DFT results

a learned potential, on a structure that the potential relaxed and DFT didn't gives MgB2N2 [R-3m] a volume by a learned potential, on a structure that it relaxed and DFT didn't of 7.17 Å³ per atom, a formation energy by a learned potential, on a structure that it relaxed and DFT didn't of -0.701 eV per atom and an energy above rivals by a learned potential, on a structure that it relaxed and DFT didn't of 364 meV per atom. PBE linear response, Monte Carlo predicts that L10 NiPd (transition: Curie) has a Curie temperature by linear response of 422 K. r2SCAN predicts that Al3NiTi2 [Cmcm] has a density of 4.41 g/cm³, an energy above competing phases of -3 meV/atom, a cohesive energy of 4.68 eV/atom and a states at Fermi level of 0.33 per eV per atom. optB86b-vdW gives Tm(OH)3 [P1] a volume of 9.4 Å³ per atom. HSE06 predicts that LiCuNbBr7 [P1] has a computed band gap of 1.19 eV. r2SCAN predicts that LuMnRu2 [Fm-3m] has a volume of 15.8 Å³ per atom. r2SCAN gives K2LiRh [Fm-3m] (remark: the magnetic order is undecided) a magnetic moment of 0.01 μB per atom. r2SCAN+rVV10 predicts that RbNa5Bi2 [P3m1] has a magnetic moment of 0.00 μB per atom.